Computed values

PBE gives AlB3N4 (P3m1) (biaxially strained by +1% in the (11-20) plane) a strain normal to the (11-20) plane of -0.348 %.

PBE predicts that AgPd (P3m1) (biaxially strained by +1.2% in the (11-20) plane) has a strain normal to the (11-20) plane of -1.061 %.

PBE gives corundum-type gallium oxide (biaxially strained by -1.5% in the (11-20) plane) a strain normal to the (11-20) plane of 1.179 %.

rVV10 predicts that Pt2Si3C3Sn2 (P3m1) (-2.4% biaxial strain in the (11-20) plane) has a strain normal to the (11-20) plane of 2.115 %.

PBEsol predicts that InAlP2 (P3m1) (biaxially strained by +1% in the (11-20) plane) has a strain normal to the (11-20) plane of -0.700 %.

PBE gives WCr3N4 (P-6m2) (biaxially strained by -1.6% in the (11-20) plane) (remark: doubtful) a strain normal to the (11-20) plane of 1.019 %.

PBEsol predicts that InAlPSb (P3m1) (biaxially strained by +0.75% in the (11-20) plane) has a strain normal to the (11-20) plane of -0.524 %.

PBEsol predicts that AuCu5I6 (P3m1) (-1% biaxial strain in the (11-20) plane) has a strain normal to the (11-20) plane of 1.175 %.

PBEsol predicts that A-type yttrium oxide (biaxially strained by +1% in the (11-20) plane) has a strain normal to the (11-20) plane of -0.948 %.

PBEsol gives Cd7ZnS8 (P3m1) (biaxially strained by +1.6% in the (11-20) plane) a strain normal to the (11-20) plane of -1.729 %.

PBE predicts that calcite-type scandium borate (biaxially strained by +1% in the (11-20) plane) has a strain normal to the (11-20) plane of -0.694 %.

r2SCAN predicts that K2TaNbO6 (R3m) (-1.5% biaxial strain in the (11-20) plane) has a strain normal to the (11-20) plane of 1.037 %.

PBE gives In2GaAlN4 (P3m1) (biaxially strained by +1% in the (11-20) plane) a strain normal to the (11-20) plane of -0.703 %.

PBE gives Na2ZrWS4 (P-6m2) (biaxially strained by +1.5% in the (11-20) plane) a strain normal to the (11-20) plane of -1.407 %.

PBEsol predicts that Sn3Ge3Si2 (P3m1) (+1% biaxial strain in the (11-20) plane) has a strain normal to the (11-20) plane of -0.607 %.

r2SCAN gives ZrMo3C2N2 (P-3m1) (+2% biaxial strain in the (11-20) plane) a strain normal to the (11-20) plane of -1.463 %.